DFT results

1. La4Zn3Bi8 [Fmm2], neutral Bi vacancy (site 2 of 3), 30-atom cell, from the pure elements: LDA (remark: doubtful: it includes the strain energy of another functional's geometry) formation energy 1.6 eV
2. Hf<sub>4</sub>TiS<sub>10</sub> [P-3m1, #164], neutral Hf vacancy (site 1 of 2), 45-atom supercell, referenced to the pure elements: HSE06+D3(BJ) (remark: doubtful: it includes the strain energy of another functional's geometry) formation energy 8.0 eV